Computed values

| crystal | symmetry | system | theory | remark | result |
|---|---|---|---|---|---|
| ZrSc₂In | P4/mmm | - | WC | - | computed band gap 0.00 eV |
| ZrTa2MoSi2 | Cm | - | PBEsol | - | lowest optical phonon at the zone centre (negative if imaginary) 107.8 cm⁻¹; electron-phonon coupling constant λ 0.353; electrons' mean free path at 300 K 4.218 nm |
| GeSi₃ | R3̄ | (0001)-plane biaxial strain: +1% | HSE12s | - | density of states within about 0.2 eV of the Fermi level 0.038 states/eV per atom |
| Pb₃MgSe₃Te | R3m | - | HSE06 | without LO-TO splitting | top optical phonon 276 cm-1 |
| VNbS₅ | P2₁/m | - | PET-MAD-S 1.6+D3(BJ) (machine-learned potential) | - | volume 21.5 Å³/atom |
| W2IrNi | P4/mmm | - | HSE06 | doubtful: it includes the strain energy of another functional's geometry | energy of formation -0.01 eV/atom |
| Ga₂MnBaGe | P4/mmm | - | WC | - | density of states within about 0.2 eV of the Fermi level 0.414 states/eV per atom; shear modulus (Hill average) 52.84 GPa; Young's modulus (Hill average) 130.1 GPa; elastic constant C11 202.8 GPa; elastic constant C12 17.61 GPa; elastic constant C13 16.29 GPa |
| PtZrS₃Se | Cm | - | optB88-vdW | - | energy of formation -1.04 eV/atom |